DFT results

Calculations on SnRbCsClI5 (Imm2) with PBEsol (remark: doubtful: the cell and its end members may not have kept one structure) yield a mixing energy relative to Cs2SnClI5 and Rb2SnClI5 in the I4mm structure of 0.386 meV per atom.